When Ni$_{4}$ZnO$_{5}$ in #71 is calculated with rigid-ion Morse (force field) (remark: not the ground state), the average volume per atom is 9.2 Å³ per atom.
We ran DFT (PBEsol) on Cu on the Ru site (Cu$_\text{Ru}$) in YRu$_{2}$Ga$_{2}$B in #123 (1 in 8) and found that its energy of substitution is 1.39 eV.
When Y$_{6}$Rh$_{5}$Cu in #65 is calculated with HSE06 hybrid DFT, the density of states within about 0.4 eV of the Fermi energy is 0.442 states/eV per atom.
When a neutral Y vacancy in MgYZn4 in P6/mmm (36-atom cell) is calculated with r2SCAN meta-GGA, the mean radial displacement of the defect's first coordination shell (positive outward) is -0.060 angstrom and the largest displacement of a host atom is 0.089 angstrom.
When AgBC$_{4}$N$_{4}$ in #215 is calculated with MGGAC, the theoretical widest DOS gap near the Fermi level E$_{F}$ is 4.830 eV and the theoretical HOMO-LUMO gap is 4.830 eV.
We ran HSE06 hybrid DFT on Si on the Sb site (Si$_\text{Sb}$) (4-fold site) in Sr$_{2}$Ag$_{4}$BiSb$_{3}$ in #21 (1 in 9) and found that its density of states within about 0.4 eV of the Fermi energy is 0.225 states/eV per atom.
We ran r2SCAN meta-GGA on Sr$_{2}$RhNi$_{3}$Sb$_{4}$ in #21 (remark: doubtful: the k-mesh, or the interpolation on it, may be too coarse) and found that its lattice parameter a is 6.390 angstrom and its b-axis lattice constant is 6.447 angstrom.
We ran r2SCAN+D3(BJ) on CdHgV2O6 in P1 and found that its formation energy is -2.01 eV/atom.
When Ta on the W site (Ta$_\text{W}$) in MgWRh$_{2}$ in #123 (1 in 8) is calculated with r2SCAN meta-GGA, the lattice parameter a is 2.895 angstrom, the unit cell dimension c is 7.091 angstrom, the mean dopant-site bond length (CN = 12) is 2.788 angstrom and the relative variation of the volume per atom is 0.708 %.
When a (110)-oriented Fr$_{2}$TlAlF$_{6}$ surface in #225 (9.6 Å film) is calculated with DFT (PBEsol), the theoretical VBM–CBM gap is 4.31 eV.
We ran r2SCAN meta-GGA on a neutral N interstitial in CaScGa in P4/nmm (24-atom cell) and found that its largest displacement of a host atom is 0.628 angstrom.
We ran r2SCAN meta-GGA on Zr on the Gd site (Zr$_\text{Gd}$) in M-type GdTaO$_{4}$ in #15 (1 in 4) and found that its energy of substitution is 2.25 eV.